{"formula": "(0001) surface of β-Si3N4 covered with NH2 (6.0 nm⁻²) and NH (6.0 nm⁻²)", "case": "reaction N-H* + N-AlMe(OiPr)* → (N)2Al(OiPr)* + CH4 (later ligand exchange; following N-H* + AlMe2(OiPr) → N-AlMe(OiPr)* + CH4; the grafted Al is bonded to one N and two NH2 of the surface), 1.50 nm² supercell", "xc": "r2SCAN+rVV10", "remark": "other bonds change too", "length of the new Al-N bond in the product [Å]": 1.80}
{"formula": "AlN(10-10), with one NH2 on each top Al and one H on each top N", "case": "reaction N-AlH2(NEtMe2)* + NH3 → N-AlH(NH2)(NEtMe2)* + H2 (co-reactant's ligand exchange; following N-H* + AlH3(NEtMe2) → N-AlH2(NEtMe2)* + H2; the grafted Al is bonded to one N and two NH2 of the surface), 0.93 nm² cell", "xc": "r2SCAN+rVV10", "remark": "a ligand had already left the adsorbed group, unlike in the equation; the reference surface relaxed to a lower form; the starting fragment isn't quite the equation's", "length of the new Al-N bond in the product [Å]": 1.85}
{"formula": "GaN(10-10) clean surface", "case": "reaction Al(CH3)3(g) → Al(CH3)2* + CH3* (dissociative adsorption; Al(CH3)2 goes to the N atom and CH3 to the Ga atom) at two top atoms that face each other across a trough (bare Ga and bare N), 1.32 nm² surface cell", "xc": "r2SCAN+rVV10", "length of the new Al-N bond in the product [Å]": 1.89, "length of the new C-Ga bond in the product [Å]": 2.00}